DFT results

Q: What does LAK ΔSCF on r2SCAN geometries give for an O atom (neighbours Ga at 1.88 Å (which has 4 O), In at 2.14 Å (5 O), In at 2.19 Å (6 O), In at 2.28 Å (5 O); 2.76 Å from the defect) at interstitial H (charge -1; as H on metal; nearest metals In at 1.8 Å, In at 2.1 Å, In at 2.9 Å, In at 2.9 Å and In at 3.2 Å) in amorphous indium gallium zinc oxide with an atomic ratio of In:Ga:Zn = 10:1:1 (remark: not checked against measurements; a learned potential made the glass; usually not the lowest form at this charge; without the cell's charged background, about 0.2 eV higher per unit of positive charge)?
A: The O 1s chemical shift in binding energy, referenced to the average of all O sites in the defect-free film is 0.78 eV.

Q: What does HSE06 ΔSCF on r2SCAN geometries give for an O atom (neighbours Zn at 1.96 Å (which has 4 O), Zn at 1.99 Å (4 O), In at 2.20 Å (5 O), In at 2.26 Å (6 O)) in amorphous indium-zinc oxide (1:2 In:Zn) (melt-quench model no. 2, without defects) (remark: not checked against measurements; a learned potential made the glass)?
A: The O 1s chemical shift in binding energy, referenced to the average of all O sites in the defect-free film is 0.18 eV.

Q: What does r2SCAN ΔSCF give for the (Mg_{Zn}–Si_{Zn}) defect complex in ZnO (charge +2, atom: O with 1 Si at 1.67 Å, 1 Mg at 2.06 Å and 2 Zn at 2.15 Å, 1.7 Å from the defect) (remark: such values missed their lab check)?
A: The O 1s core-level binding energy shift from the defect-free crystal is 2.22 eV, the initial-state component of the oxygen 1s XPS chemical shift, referenced to the defect-free host is 1.65 eV and the final-state contribution to the O 1s core-level shift relative to the perfect crystal is 0.57 eV.

Q: What does HSE06 ΔSCF give for an O atom (bonded to 3 Hf at 2.08 to 2.48 Å and 1 In at 2.21 Å; 2.4 Å into the amorphous HfO2 from the interface) in a stack of amorphous In2O3 with an amorphous HfO2 overlayer (remark: atoms' shifts narrowly missed their lab check; one small model of the interface; includes this model's interface dipole)?
A: The O 1s chemical shift from the average binding energy in the bulk-like region of the amorphous In2O3 is 0.10 eV.

Task: estimate the LAK ΔSCF on r2SCAN geometries result for an O atom (neighbours Ga at 1.84 Å (which has 4 O), Ga at 1.90 Å (5 O), Zn at 1.96 Å (5 O)) in amorphous indium gallium zinc oxide with an atomic ratio of In:Ga:Zn = 2:1:2 (melt-quench model no. 3, without defects) (remark: not checked against measurements; a learned potential made the glass).
Answer: O 1s chemical shift in binding energy, referenced to the average of all O sites in the defect-free film -0.14 eV

Task: estimate the r2SCAN ΔSCF result for an O atom (neighbours Ga at 1.92 Å (which has 4 O), Ga at 1.96 Å (5 O), Zn at 1.99 Å (4 O), In at 2.27 Å (6 O)) in amorphous indium gallium zinc oxide with an atomic ratio of In:Ga:Zn = 4:1:1 (melt-quench model no. 4, without defects) (remark: not checked against measurements; a learned potential made the glass).
Answer: O 1s chemical shift in binding energy, referenced to the average of all O sites in the defect-free film 0.65 eV

Task: estimate the LAK ΔSCF on r2SCAN geometries result for an O atom (neighbours Ga at 1.84 Å (which has 3 O), Zn at 1.98 Å (4 O), Zn at 2.01 Å (4 O), Zn at 2.26 Å (5 O); 2.86 Å from the defect) at an O vacancy (charge 0; the missing O was bonded to 2 Ga and 1 Zn; nearest metals Ga at 1.4 Å, Ga at 1.6 Å, Zn at 1.7 Å, Zn at 3.3 Å and Zn at 3.4 Å) in amorphous Ga-Zn oxide (Ga:Zn = 1:5) (remark: not checked against measurements; a learned potential made the glass).
Answer: O 1s chemical shift in binding energy, referenced to the average of all O sites in the defect-free film -0.24 eV

Q: What does r2SCAN ΔSCF give for an O atom (neighbours Ga at 1.83 Å (which has 4 O), In at 2.09 Å (5 O), In at 2.19 Å (5 O)) in InGaZnO4 (amorphous, low density, 5.24 g/cm³) (melt-quench model no. 4, without defects) (remark: not checked against measurements; a learned potential made the glass)?
A: The O 1s chemical shift in binding energy, referenced to the average of all O sites in the defect-free film is -0.07 eV.

Q: What does PBEsol ΔSCF on HSE06 geometries give for an O atom (bonded to 3 Al at 1.78 to 1.84 Å; 4.6 Å from the defect's centre; 3.6 Å into the amorphous Al2O3 from the interface) at an O vacancy (charge +2; 5.4 Å into the amorphous Al2O3 from the interface) in a stack of amorphous-Al2O3/β-Ga2O3(-201) stack (remark: atoms' shifts narrowly missed their lab check; one small model of the interface; the glass has partly ordered; includes a wider rearrangement of the stack; atoms move off their sites; includes this model's interface dipole)?
A: The core-level O 1s binding-energy shift (relative to the mean line inside the β-Ga2O3 without the defect) is 1.20 eV, the initial-state part of the O 1s shift (relative to the mean line inside the β-Ga2O3 without the defect) is 0.17 eV and the final-state (screening) part of the O 1s shift (relative to the mean line inside the β-Ga2O3 without the defect) is 1.03 eV.

Task: estimate the HSE06 ΔSCF on r2SCAN+rVV10 geometries result for an O atom (bonded to H and C, and to Si of the surface) of intact adsorbed BuOH on amorphous SiO2 after drying, with 1.4 free OH/nm² and exposed, strained Si centers (θ = 0.69 nm⁻²) (remark: not checked against measurements; one small patch, and a learned potential made the glass; the surface is metastable, as it has a lower form).
Answer: core-level O 1s binding-energy shift (relative to O bonded to H and C in gaseous BuOH) 2.41 eV

Q: What does r2SCAN ΔSCF on HSE06 geometries give for an O atom (bonded to 3 Al at 1.77 to 1.92 Å; 5.5 Å from the defect's centre; 5.2 Å into the amorphous Al2O3 from the interface) at an O vacancy (charge 0; 5.8 Å into the amorphous Al2O3 from the interface) in a stack of Al2O3/In0.5Ga0.5As(001) stack (cation-terminated substrate) (remark: atoms' shifts narrowly missed their lab check; one small model of the interface; the alloy is an ordered stand-in; not converged with the cell's size)?
A: The ΔBE (O 1s, same atom, with defect minus without) is 0.23 eV.

Q: What does LAK ΔSCF on r2SCAN geometries give for an O atom (bonded to 3 Al at 1.76 to 1.84 Å; 5.3 Å into the amorphous Al2O3 from the electrode's outer plane) in a stack of amorphous Al2O3 capacitor with W(110) electrodes and 6.2 excess O atoms per nm² (remark: atoms' shifts narrowly missed their lab check; one small model of the interface; the stack has a lower, rebuilt form; the shift's zero is unsure by a few tenths of an eV)?
A: The O 1s peak shift toward higher binding energy from the average position in a-Al2O3 at 3 to 5.5 Å from the metal surface is 0.31 eV.

Task: estimate the LAK ΔSCF on r2SCAN geometries result for an O atom (neighbours Ga at 1.84 Å (which has 4 O), Ga at 2.10 Å (5 O), In at 2.26 Å (5 O), In at 2.43 Å (6 O); 3.83 Å from the defect) at an O vacancy holding one H (charge +1; as H on metal; the missing O was bonded to 2 In and 1 Zn; nearest metals In at 1.9 Å, Zn at 2.3 Å, In at 2.6 Å, Ga at 2.9 Å and Ga at 3.3 Å) in amorphous indium gallium zinc oxide with an atomic ratio of In:Ga:Zn = 3:2:1 (remark: not checked against measurements; a learned potential made the glass; includes a lasting rearrangement of the glass; without the cell's charged background, about 0.2 eV higher per unit of positive charge).
Answer: O 1s chemical shift in binding energy, referenced to the average of all O sites in the defect-free film 0.31 eV

Q: What does PBEsol ΔSCF on HSE06 geometries give for an O atom (bonded to 1 Si at 1.67 Å and 2 Hf at 2.10 to 2.11 Å; 2.3 Å from the defect's centre; 0.3 Å into the monoclinic HfO2 from the interface) at an O vacancy (charge +1; spin moment 1 μB; 2.6 Å into the monoclinic HfO2 from the interface) in a stack of monoclinic HfO2(001) film on an amorphous SiO2 substrate (remark: atoms' shifts narrowly missed their lab check; one small model of the interface; the mean of any spin-split line)?
A: The ΔBE of O 1s (reference: mean line inside monoclinic HfO2, defect absent) is 1.03 eV.

Task: estimate the r2SCAN ΔSCF on HSE06 geometries result for an O atom (bonded to 4 Hf at 2.09 to 2.51 Å; 1.9 Å into the amorphous HfO2 from the interface) in a stack of amorphous In3GaZn2O8 with an amorphous HfO2 overlayer (remark: atoms' shifts narrowly missed their lab check; one small model of the interface; includes this model's interface dipole).
Answer: O 1s chemical shift from the average binding energy in the bulk-like region of the amorphous In3GaZn2O8 -0.04 eV

Task: estimate the HSE06 ΔSCF result for an O atom (bonded to 1 Sn at 1.92 Å and 2 In at 2.15 to 2.18 Å; bonded to the added Sn; 1.1 Å into the amorphous InGaZnO4 from the interface) at Sn on Ga's site with added H (charge +2; 3.1 Å into the amorphous InGaZnO4 from the interface) in a stack of amorphous InGaZnO4 with an amorphous SiO2 overlayer (remark: atoms' shifts narrowly missed their lab check; one small model of the interface).
Answer: ΔBE (O 1s, same atom, with defect minus without) 1.04 eV

Task: estimate the HSE06 ΔSCF on r2SCAN geometries result for N on O's site next to Si on Al's site in alpha-Al2O3 (R-3c) (charge 0, atom: O with 1 Si at 1.79 Å and 3 Al at 1.91 to 2.05 Å, 1.8 Å from the defect) (remark: such values missed their lab check).
Answer: O 1s core-level binding energy shift from the defect-free crystal 0.37 eV

Q: What does r2SCAN ΔSCF give for an O atom (neighbours In at 2.04 Å (which has 4 O), Zn at 2.07 Å (4 O), In at 2.10 Å (6 O), In at 2.11 Å (6 O)) in amorphous indium gallium zinc oxide with an atomic ratio of In:Ga:Zn = 2:1:1 (melt-quench model no. 7, without defects) (remark: not checked against measurements; a learned potential made the glass)?
A: The O 1s chemical shift in binding energy, referenced to the average of all O sites in the defect-free film is 0.24 eV.

Q: What does PBEsol ΔSCF on r2SCAN+rVV10 geometries give for an O atom (bonded to C, and to Ti of the surface) of intact adsorbed CF3COOH on clean TiN(100) (θ = 0.86 nm⁻²) (remark: not checked against measurements; at best metastable, as a reacted form is lower)?
A: The chemical shift of the oxygen 1s binding energy relative to oxygen bonded to carbon in CF3COOH vapour, corrected by adding the work function of the adsorbate-free surface is -4.91 eV.

Task: estimate the HSE06 ΔSCF on r2SCAN geometries result for an O atom (neighbours Zn at 1.93 Å (which has 4 O), Zn at 2.00 Å (4 O), Zn at 2.07 Å (3 O), In at 2.10 Å (5 O); 2.45 Å from the defect) at an O vacancy holding one H (charge +1; as H on metal; the missing O was bonded to 3 In and 1 Zn; nearest metals Zn at 2.0 Å, In at 2.1 Å, In at 2.2 Å, In at 2.7 Å and Zn at 2.8 Å) in amorphous indium-zinc oxide (1:3 In:Zn) (remark: not checked against measurements; a learned potential made the glass; without the cell's charged background, about 0.2 eV higher per unit of positive charge).
Answer: O 1s chemical shift in binding energy, referenced to the average of all O sites in the defect-free film 0.53 eV

Task: estimate the HSE06 ΔSCF on r2SCAN geometries result for an O atom (neighbours Ga at 1.83 Å (which has 4 O), Zn at 1.89 Å (4 O), In at 2.05 Å (5 O)) in amorphous indium gallium zinc oxide with an atomic ratio of In:Ga:Zn = 1:2:1 (melt-quench model no. 2, without defects) (remark: not checked against measurements; a learned potential made the glass).
Answer: O 1s chemical shift in binding energy, referenced to the average of all O sites in the defect-free film 0.03 eV

Q: What does r2SCAN ΔSCF on HSE06 geometries give for an O atom (bonded to 1 H at 1.02 Å and 2 Al at 1.75 to 1.81 Å; bonded to the added H; 3.6 Å into the amorphous Al2O3 from the interface) at interstitial H (charge +1; 4.1 Å into the amorphous Al2O3 from the interface) in a stack of amorphous In3GaZn2O8 with an amorphous Al2O3 overlayer (remark: atoms' shifts narrowly missed their lab check; one small model of the interface; includes a wider rearrangement of the stack)?
A: The ΔBE (O 1s, same atom, with defect minus without) is 1.63 eV.

Q: What does LAK ΔSCF on r2SCAN geometries give for an O atom (bonded to 2 Al at 1.86 to 1.91 Å and 2 Mo at 2.10 to 2.37 Å; 1.7 Å into the amorphous Al2O3 from the electrode's outer plane) in a stack of amorphous Al2O3 capacitor with Mo(110) electrodes and 6.2 excess O atoms per nm² (remark: atoms' shifts narrowly missed their lab check; one small model of the interface; the stack has a lower, rebuilt form; the shift's zero is unsure by a few tenths of an eV)?
A: The O 1s peak shift toward higher binding energy from the average position in a-Al2O3 at 3 to 5.5 Å from the metal surface is -1.30 eV.

Q: What does PBEsol ΔSCF on r2SCAN geometries give for an O atom (bonded to 1 Si at 1.59 Å and 1 Ti at 1.85 Å with an angle of 157°; 2.0 Å into the amorphous SiO2 from the electrode's outer plane) in a stack of HfO2/SiO2 (both amorphous) between (001)-oriented TiN electrodes with O added at an areal density of 1.7 nm⁻² (remark: atoms' shifts narrowly missed their lab check; one small model of the interface; the shift's zero is unsure by a few tenths of an eV; includes this model's interface dipole)?
A: The O 1s peak shift toward higher binding energy from the average position in a-HfO2 at 3 to 5.5 Å from the metal surface is -0.75 eV, the initial-state O 1s binding-energy shift, referenced to the average in the a-HfO2 at 3–5.5 Å from the metal is -0.88 eV and the final-state screening component of the O 1s XPS shift relative to the mean line 3–5.5 Å into the amorphous HfO2 from the metal is 0.13 eV.